Mg2Cd5Te7 (R3m) (-0.8% uniaxial strain along [0001]) was studied in r2SCAN meta-GGA, where its hole mass (harmonic mean over directions) equals 0.295 m_e, its energy relative to the unstrained cell equals 0.393 meV/atom and its uniaxial stress, positive in tension equals -0.398 GPa. Within r2SCAN meta-GGA, HgCaRb2F6 (Fm-3m) is found to have a Poisson's ratio (Hill average) of 0.347, a longitudinal speed of sound in a polycrystal of 4.200 km/s, a transverse speed of sound in a polycrystal of 2.031 km/s and an elastic Debye temperature of 257.9 K.